{"compound": "hydroxylated (101) surface of α-cristobalite SiO₂, 4.9 OH nm⁻², all single silanols", "system": "reaction O-SiH2(NHtBu)* + H → O-SiH2* + tBuNH2 (ligand's removal by a hydrogen atom; following O-H* + SiH2(NHtBu)2 → O-SiH2(NHtBu)* + tBuNH2; the grafted Si is bonded to one O of the surface), 1.63 nm² simulation cell", "method": "r2SCAN+rVV10", "remark": "not checked against measurements; the saddle covers only part of the step", "activation energy from the adsorbed state [eV]": 0.38, "apparent barrier referenced to separated reactants [eV]": 0.29, "reverse activation energy from the adsorbed products [eV]": 0.08, "overall barrier height, largest energy difference between any state and a later, higher one, counting desorption [eV]": 0.61}
{"compound": "hydrogen-terminated silicon (111) with one Si-H bond per top-layer atom", "system": "etch step (*Si)GeH2(OH) + HCl(g) → *SiH + GeH2Cl(OH)(g) (HCl breaking the last Ge-Si back bond), lateral cell size: 1.15 nm²", "method": "HSE06-D3(BJ)//r2SCAN+rVV10", "remark": "r2SCAN+rVV10 missed its lab check on barriers", "activation energy from the adsorbed state [eV]": 1.83, "ΔE‡ measured from the separated reactants [eV]": 1.39, "reverse activation energy relative to the adsorbed products [eV]": 1.88}